Computed values

compound, symmetry, functional, remark, lowest zone-centre optic mode frequency (negative when imaginary) [1/cm]
GaZnRu2Sc4, R-3m, PET-MAD-S 1.6 (machine-learned potential), -, 91.83
Y3GeTe2, Immm, PET-OMat-S (machine-learned potential), -, 55.05
AlAu2Ba6, Fmmm, PBEsol, -, 35.42
AuPd2Ca3, P4/mmm, PBEsol, -, 57.07
Sb2SeTe2, P-1, MACE-MPA-0+D3(BJ) (machine-learned potential), -, 37.57
ZnMg4Ca2, R-3m, PET-MAD-S 1.6 (machine-learned potential), -, 52.58
Fe5PtPd4, P4/mmm, PET-OMat-S (machine-learned potential), -, 48.34
Cr4Ga, I4/m, PBEsol, -, 211.6
V2AlN, R-3m, PBEsol, -, 164.6
Ni4CoFe2, I4/mmm, PBEsol, -, 99.62
Rb2TiF5, Immm, PBEsol, -, 64.83
AgNiCo2, I4/mmm, PBEsol, -, 147.4
MoRu2Co, P-6m2, PET-OMat-S (machine-learned potential), -, 103.8
BaAgCrTe3, P21/m, PBEsol, -, 38.44
ZnAuPdMg, F-43m, PET-OMat-S (machine-learned potential), -, 85.92
Al2Cs2P2S, C2/m, PBEsol, -, 51.95
MgYAuAg, F-43m, r²SCAN, -, 64.17
GaCoRuTa, F-43m, PBEsol, -, 171.8
Sc2Se3, P21/m, PET-OMat-S (machine-learned potential), -, 57.60
Au2RhBa5, Pbam, PBEsol, -, 22.89
Y3AsS2, P-3m1, PBEsol, -, 110.2
PtCuZn3, C2/c, PBEsol, -, 55.83
V2BaF6, P-31m, SevenNet-l3i5 (machine-learned potential), not the ground state, 88.00
WV8, I4/mmm, MACE-MPA-0 (machine-learned potential), -, 122.0
Sb2Te3, Fdd2, r²SCAN, doubtful: it relaxed to a cell whose proportions differ from the given one's by over 8%, -44.26
Li2SrAsH, Cmcm, PET-OMat-S (machine-learned potential), -, 55.98
Al2GaIn3N6, C2, PBEsol, -, 121.7
GaIn4PAs4, Cm, MACE-MPA-0 (machine-learned potential), -, 51.83
MoNiAs, P-62m, PET-OMat-S (machine-learned potential), -, 137.1
BaCa3Se4, P4/mmm, MACE-MPA-0 (machine-learned potential), -, 48.39
Ta2La2O5Se2, I4/mmm, MACE-MPA-0 (machine-learned potential), -, 29.40
Sn3RhCa3, C2/m, PET-OMat-S (machine-learned potential), -, 42.13